{"compound": "Sn₆S₅", "space_group": "C2/m", "system": "on the lattice of Pb6S5", "method": "DFT (PBEsol)", "average nearest-neighbor distance ⟨d_NN⟩ [Å]": 2.732, "average Sn-site bond length (5 nearest neighbors) [Å]": 2.937}
{"compound": "Mg4MnSTe4", "space_group": "I-4", "method": "DFT (PBEsol)", "remark": "doubtful", "CBM effective mass [m0]": 1.76}
{"compound": "Pb₂TiCaO₆", "space_group": "P4mm", "method": "SCAN", "calculated bandgap energy [eV]": 0.83}
{"compound": "Si₃GeC₄", "space_group": "P3m1", "method": "DFT (r2SCAN)", "volume per atom [Å3/atom]": 10.7}
{"compound": "Pb₂Ca", "space_group": "R3̄m", "method": "hybrid DFT (HSE06)", "calculated bandgap energy [eV]": 0.00}
{"compound": "Sn₂TiTaSe₈", "space_group": "C2/m", "method": "TPSS", "remark": "doubtful: it includes the strain energy of another functional's geometry", "formation energy [eV/atom]": -0.66}
{"compound": "NbZr₂CrN₄", "space_group": "I4̄m2", "system": "spins alternating (101) planes", "method": "DFT (PBEsol)", "crystallographic density D_x [g/cm³]": 7.366, "average nearest-neighbor distance ⟨d_NN⟩ [Å]": 2.151}
{"compound": "MgBa₅", "space_group": "P4/mmm", "method": "PET-OMat-S (machine-learned potential)", "Debye temperature derived from elastic moduli [K]": 112.6}